First-principles data

compound	space group	theory	r2SCAN pairing gap variation over the Fermi surface, with spin-orbit correction if any [%]	defect-free London length λ_L calculated with r2SCAN, including the spin-orbit correction if any [nm]	ξ_0 (clean limit, r2SCAN + any SOC correction) [nm]	λ⟨ω²⟩ (r2SCAN, with any SOC correction) [meV²]	logarithmic average phonon frequency ω_log in r2SCAN, including any spin-orbit correction [meV]
SrSi6	Cmcm	r²SCAN	80	51	742	369	19.2